Computed values

At the r²SCAN+rVV10 level, a Br atom (bonded to Ga; accepting 2 H bonds from O; one of 3 alike) of intact adsorbed GaBr3 on surface-hydroxylated (0001) α-Al2O3 (areal density of bridging OH = 15.3 nm⁻²) (coverage 0.73 per nm²) shows a bond length Br-Ga of 2.33 Å, a shortest hydrogen-bond length from H to its acceptor (accepted from O) of 2.46 Å and a height above the adsorbate-free surface's top heavy atom of 3.0 Å.